Computed values

Lu4S (space group R-3m)
functional: r2SCAN
formation energy: -0.81 eV per atom

Al3SeS (space group P2/m)
functional: r2SCAN
formation energy: -0.38 eV per atom

PdSiS3 (space group C2/m)
functional: optB88-vdW
formation energy: -0.68 eV per atom

Li3Ti3Ir3SnSi2 (space group Imm2)
functional: r2SCAN
formation energy: -0.85 eV per atom

MgCd3SeTe3 (space group Pmm2)
functional: SCAN
remark: doubtful: it includes the strain energy of another functional's geometry
formation energy: -0.68 eV per atom

Mg2HfZr3In6 (space group I4mm)
functional: r2SCAN+D3(BJ)-ATM
formation energy: -0.30 eV per atom

NaInS2 (space group R3m)
functional: LAK
remark: doubtful: it includes the strain energy of another functional's geometry
formation energy: -1.14 eV per atom

BaSrFe2Rh2P4 (space group C222)
functional: PBEsol
formation energy: -0.96 eV per atom

MgGeAs2O8 (space group C2/m)
functional: HSE06
formation energy: -1.62 eV per atom

Sr2NiCuAs2 (space group P-6m2)
functional: AM05
formation energy: -0.77 eV per atom

Zr3S2Se4 (space group P3m1)
functional: LDA
remark: doubtful: it includes the strain energy of another functional's geometry
formation energy: -1.46 eV per atom

BaAl2B2O7 (space group R32)
functional: r2SCAN+D3(BJ)
remark: doubtful: it includes the strain energy of another functional's geometry
formation energy: -3.07 eV per atom

SrSiTeO6 (space group P-6c2)
functional: r2SCAN
formation energy: -2.31 eV per atom

WNi3Zn2 (space group P4/mmm)
functional: PET-OMat-S (machine-learned potential)
formation energy: -0.16 eV per atom

Au6TeSe6 (space group R-3m)
functional: WC
remark: doubtful: it includes the strain energy of another functional's geometry
formation energy: 0.14 eV per atom

Mg2IrAl3 (space group R-3m)
functional: vdW-DF-cx
formation energy: -0.37 eV per atom

TaAu3 (space group P4/mmm)
functional: HSE06
formation energy: -0.05 eV per atom

Sr2Cu2ZnO2Se2 (space group I4/mmm)
functional: r2SCAN+rVV10
formation energy: -1.65 eV per atom

AgInSeTe (space group Cc)
functional: PBEsol
formation energy: -0.29 eV per atom

TiNbMoGe (space group P4mm)
functional: PBEsol
formation energy: -0.37 eV per atom

TiVS2Te2 (space group P-6m2)
functional: optB88-vdW
formation energy: -0.81 eV per atom

In3GaAl2Sb6 (space group Pmm2)
functional: PBEsol
formation energy: -0.09 eV per atom

Ga4NP2Bi (space group Pmm2)
functional: PET-OMAD-S (machine-learned potential)
formation energy: -0.11 eV per atom

Zr2NS (space group P6_3/mmc)
functional: MACE-MPA-0 (machine-learned potential)
formation energy: -1.66 eV per atom

K2TaNb5O16 (space group P1)
functional: LDA
remark: doubtful: it includes the strain energy of another functional's geometry
formation energy: -3.03 eV per atom

BaTlSe6I (space group P-6m2)
functional: HSE06
formation energy: -0.48 eV per atom

KNbS2 (space group P-6m2)
functional: PBEsol
formation energy: -1.28 eV per atom

Al4Te4BrClI2 (space group P1)
functional: PET-MAD-S 1.6+D3(BJ) (machine-learned potential)
formation energy: -0.90 eV per atom

GaSc4InN6 (space group P3m1)
functional: PET-OMAD-S (machine-learned potential)
formation energy: -1.38 eV per atom

Ba2SrAu (space group P4/mmm)
functional: HSE06
formation energy: -0.34 eV per atom

Mg2TiAl (space group P4/mmm)
functional: AM05
formation energy: -0.05 eV per atom

BiSO3F (space group P2_1/m)
functional: N12
formation energy: -1.57 eV per atom